ωB97X-D3(BJ) predicts that gaseous VCl3(NHtBu)⁺ (singlet, cation of: (tert-butylamido)trichlorovanadium) (remark: the ion is at best metastable) has a q_Hirshfeld(V) of 0.47 e, a least positive chlorine partial atomic charge (Hirshfeld) of 0.04 e, a Hirshfeld charge of the most positive chlorine atom of 0.08 e and a Hirshfeld charge on the tert-butylamido ligand of 0.38 e.